Computed values

Within derived from a search for surface states (r2SCAN+rVV10), SrS2 [I4/mcm, No. 140] (remark: may differ on a face or cut of like energy) is found to have a surface band gap as a percentage of the bulk gap at the semi-local level of 100 %.
takedaite (Ca3B2O6) was studied in r2SCAN+U, scaled to measurement, where its r²SCAN+U emission energy Eem of Mn²⁺ equals 2.20 eV.